Simulation summary

ZrSnTe3 (R-3), (10-17) slab by DFT-r2SCAN => E_surf 0.2 J/m2
Ga2AlAs3 (Cmc21), (110) slab by DFT-r2SCAN => E_surf 0.7 J/m2
Tb4FeCr3O12 (P-1), (010) slab by r2SCAN+rVV10 => E_surf 1.9 J/m2
Fe2NiPt (P4/mmm), (101) slab by DFT-r2SCAN => E_surf 2.3 J/m2
TlNbSe3 (Cmc21), (010) slab by r2SCAN+rVV10 => E_surf 0.3 J/m2
NiCu2Al6 (I4/mmm), (102) slab, ISPIN = 1 by DFT-r2SCAN => E_surf 1.6 J/m2
Sr2Re2O9 (P4/nmm), (111) surface by DFT-PBEsol => E_surf 0.4 J/m2
RbFe3Te3 (P21/m), (001) slab by DFT-r2SCAN => E_surf 0.2 J/m2
K2NaAgAl4S8 (P21/c), (102) surface by r2SCAN+rVV10 => E_surf 0.6 J/m2
CuBe2AlSe4 (I-4), (110) surface by DFT-r2SCAN => E_surf 0.9 J/m2
ZnGaO(BO3) (Pnma), (210) slab by DFT-r2SCAN => E_surf 0.7 J/m2
CoAl5Te3O18 (C2/m), (311) slab, ISPIN = 1 by DFT-r2SCAN => E_surf 1.6 J/m2
Ag3Au3Ge10P12 (R3m), (01-12) slab by r2SCAN+rVV10 (remark: may be polar) => E_surf 1.0 J/m2
monoclinic Sr2ScSbO6, (100) slab by DFT-r2SCAN => E_surf 1.5 J/m2
SnW2O8 (P2/c), (100) slab by DFT-r2SCAN => E_surf 0.5 J/m2
Mo3C2 (Pmn21), (011) slab by DFT-r2SCAN => E_surf 2.6 J/m2
Na2InAlSn4 (P21), (10-1) surface by r2SCAN+rVV10 => E_surf 0.6 J/m2
Pd5Cu2In2 (Cmcm), (110) slab by DFT-r2SCAN => E_surf 1.5 J/m2
V2MoSi (P42/mmc), (111) slab by DFT-r2SCAN => E_surf 2.9 J/m2
C15 TaCr2, (100) slab, ISPIN = 1 by DFT (LDA) => E_surf 3.8 J/m2
ScO (Fm-3m), (311) surface by DFT-r2SCAN => E_surf 1.2 J/m2
NiCu3Be4 (Im-3m), (100) slab, ISPIN = 1 by DFT-r2SCAN => E_surf 2.2 J/m2
Sc2HfAu6 (I4/mmm), (114) slab by DFT-PBEsol => E_surf 1.6 J/m2
SbBr4 (Fd-3m), (111) surface by r2SCAN+rVV10 => E_surf 0.0 J/m2